Calculated properties

[SG4] N₂NbRuZr [R3m, no. 160]: formation energy per atom = -0.86 eV/atom